{"formula": "gaseous Ni(C2H5)2", "xc": "ωB97X-D3(BJ)", "dipole moment [D]": 1.90}
{"formula": "alpha-Ge", "case": "nearest-neighbor In(Ge)–Fᵢ pair, at the measured lattice, charge 0, atom: F with 1 Ge at 1.85 Å and 1 In at 2.14 Å, part of the defect", "xc": "r2SCAN ΔSCF", "remark": "such values missed their lab check, which had only other elements; one k-point can split like atoms by about 0.3 eV", "core-level F 1s binding-energy shift (relative to interstitial F at charge -1) [eV]": 2.95, "initial-state part of the F 1s shift (relative to interstitial F at charge -1) [eV]": 2.47, "final-state (screening) part of the F 1s shift (relative to interstitial F at charge -1) [eV]": 0.48}
{"formula": "solid Cr(C13H14)(CO)3 (C13H14 has SMILES C=CCC1=C(C)Cc2ccccc21)", "case": "molecular solid, space group: P21/c, formula units per primitive cell: 4", "xc": "rev-vdW-DF2", "remark": "this method missed its lab check on differences between like compounds; this functional's sublimation energies depend on the pseudopotentials", "static sublimation energy (no vibrations) [kJ/mol]": 128.6, "sublimation enthalpy at 298 K (estimated as the static energy minus 2RT) [kJ/mol]": 123.6, "energy to separate the crystal into unrelaxed molecules [kJ/mol]": 133.1, "energy change of a free molecule on relaxing from its shape in the crystal [kJ/mol]": -4.5}
{"formula": "substitutional C on an O site with added H near the amorphous Al₂O₃/amorphous InGaZn₄O₇ interface", "case": "6.6 angstroms inside the InGaZn₄O₇ (amorphous) from interface 1", "xc": "HISS", "remark": "one site in one model; a metastable level in HSE06; the glass itself may hold the carrier; the passivant doesn't stay bonded at the defect; includes a wider rearrangement of the stack; the same calculation in HSE06 missed its lab check", "transition level above valence band of amorphous InGaZn4O7 (+2/+1) [eV]": 2.86, "transition level above valence band of amorphous InGaZn4O7 (+1/0) [eV]": 2.88}
{"formula": "α-Al₂O₃(0001) hydroxylated to 15.3 bridging OH/nm²", "case": "reaction O-H* + O-Zr(NEtMe)3* → (O)2Zr(NEtMe)2* + HNEtMe (later ligand exchange; following O-H* + Zr(NEtMe)4 → O-Zr(NEtMe)3* + HNEtMe; the grafted Zr is bonded to one O and two OH of the surface), calculated in a cell of 1.37 square nanometers", "xc": "rev-vdW-DF2//r2SCAN+rVV10", "remark": "not checked against measurements", "reaction energy (to the separated products) [eV]": 0.64, "reaction energy (to the separated products, at the best site found) [eV]": 0.13, "reaction energy (to the adsorbed products, before desorption) [eV]": -0.30, "desorption energy of the gaseous product [eV]": 0.93}
{"formula": "amorphous Ga-Zn oxide (Ga:Zn = 2:1)", "case": "O atom (bonded to 1 Ga and 3 Zn at 1.93 to 2.09 Å), defect-free, quenched sample 8", "xc": "HSE06 on r2SCAN geometries", "remark": "such values missed their lab check; a learned potential made the glass", "quadrupole coupling C_Q of ¹⁷O [MHz]": -1.48}
{"formula": "the sublimation Yb2(dme)2(C3HF6O)6(s) → Yb2(dme)2(C3HF6O)6(g) (C3HF6O has SMILES [O-]C(C(F)(F)F)C(F)(F)F)", "case": "molecular crystal, space group P21/c, 2 formula units per primitive cell, an ordered model of a disordered crystal", "xc": "PBE0-D4//rev-vdW-DF2", "remark": "the same calculation in rev-vdW-DF2 missed its lab check on differences between like compounds", "static sublimation energy (no vibrations) [kJ/mol]": 146.1, "sublimation enthalpy at 298 K (estimated as the static energy minus 2RT) [kJ/mol]": 141.2, "D4 dispersion part of the static sublimation energy [kJ/mol]": 151.8}
{"formula": "bare m-HfO₂(-111) surface", "case": "C atom (in C5H7O2; bonded to O and 2 C; one of 2 alike) of reacted acetylacetone (enol) (split into C5H7O2 (on Hf) and H (on O)), 0.76 nm⁻² coverage", "xc": "HSE06 ΔSCF on r2SCAN+rVV10 geometries", "remark": "not checked against measurements; other products may be lower; less sure, as electrons probably drifted into a level that the hole pulls down", "core-level C 1s binding-energy shift (relative to C bonded to O and 2 C in gaseous Hacac, C-O 1.25 Å, C-C 1.43 to 1.50 Å) [eV]": -0.52}
{"formula": "amorphous InZnO_x (In/Zn = 2/1)", "case": "O atom (bonded to 4 In at 2.15 to 2.28 Å), defect-free, melt-quenched sample 4", "xc": "HSE06 on r2SCAN geometries", "remark": "such values missed their lab check; a learned potential made the glass", "quadrupole coupling C_Q of ¹⁷O [MHz]": 1.75}
{"formula": "Si₂W", "sg": "I4/mmm", "case": "0.2 at% Si above stoichiometry", "xc": "r2SCAN + dilute-defect thermodynamics", "remark": "this method missed its lab check on diffusion in compounds; a lower path may exist; uses lower magnetic states in which it wasn't relaxed; may not be converged with the cell's size", "effective activation energy at 300 °C of diffusion by the divacancy, formation plus migration (in the basal plane) [eV]": 6.88}
{"formula": "A-type La₂O₃", "case": "nearest-neighbor F(O)–N(O) pair, charge -1, spin 1/2, on the O site with 6 La at a mean 2.73 Å and the O site with 4 La at a mean 2.39 Å, about Cs symmetry, nucleus: O with 4 La at 2.32 to 2.46 Å, 2.46 Å from the atom with the most spin, mean of 2 alike", "xc": "DD-PBE0 on HSE06 geometries", "remark": "this charge is never the stable one; the defect's images may have set the spin's place", "isotropic ¹⁷O hyperfine coupling a [MHz]": -2.40, "axial ¹⁷O hyperfine coupling b (A∥ = a + 2b) [MHz]": -3.49, "net spin on the atom (in its Voronoi cell) [electrons]": 0.063}
{"formula": "amorphous In-Ga-Zn oxide (In:Ga:Zn = 1:3:6)", "case": "Zn atom (bonded to 4 O; 3.43 Å from the defect) at an O vacancy holding one H (charge -1; as H on metal; the missing O was bonded to 2 Ga and 1 Zn; nearest metals Ga at 1.7 Å, Zn at 1.9 Å, Ga at 2.5 Å, Zn at 3.2 Å and Ga at 3.3 Å)", "xc": "r²SCAN", "remark": "not checked against measurements; a learned potential made the glass; it may ionize in a larger cell; metals trap two of the electrons, and in HSE06 such forms are almost never as stable as charge +1; without the cell's charged background, about 0.2 eV higher per unit of positive charge; with the core hole its sign may differ", "initial-state Zn 1s binding-energy shift (relative to its element's mean in the defect-free film) [eV]": 0.12, "initial-state Zn 1s binding-energy shift (relative to the same atom without the defect) [eV]": -0.04}
{"formula": "diamond cubic Si", "case": "nearest-neighbor Se(Si)–Oᵢ pair, ground-state structure at each charge state q", "xc": "DD-r2SCAN", "lowest principal value of the elastic dipole (positive if it expands the crystal) (charge 0) [eV]": 5.2, "middle principal value of the elastic dipole (positive if it expands the crystal) (charge 0) [eV]": 6.6, "highest principal value of the elastic dipole (positive if it expands the crystal) (charge 0) [eV]": 15.9}
{"formula": "Al(N(CH3)2)3I adsorbed on Al-terminated D023-ZrAl3(110)", "xc": "optB88-vdW//rev-vdW-DF2", "remark": "the same calculation in rev-vdW-DF2 missed its lab check", "formation energy (against Al(s), CH4(g), NH3(g), HI(g) and H2(g)) [eV]": 0.25}
{"formula": "Cl-terminated Si₀.₅Ge₀.₅(100)-(2×1) surface with one Cl per dimer atom", "case": "etch step (*Ge)2(*GeCl)SiCl + Cl(g) → (*Ge)(*GeCl)SiCl2 + *Ge• (Cl• breaking the Si-Ge back bond, from the Si side), initial bond lengths at one Si site: Si–Cl 2.04 Å, Si–Ge 2.38, 2.39, 2.46 Å, cell area 1.22 nm²", "xc": "r2SCAN+rVV10", "remark": "one random arrangement of the alloy; the saddle may be that of another motion; without the halogen atom's spin-orbit coupling", "zero-point correction to the transition-state energy (relative to the separated reactants) [eV]": 0.01}
{"formula": "α-cristobalite SiO2(101) with 4.9 F per nm²", "case": "ligand transfer F* + Si(CH3)3(OCH3) → OCH3* + SiF(CH3)3, which hands OCH3 to a top Si atom (originally bonded to 3 O and 1 F), 1.63 nm² cell", "xc": "r2SCAN+rVV10", "length of the new O-Si bond in the product [Å]": 1.60}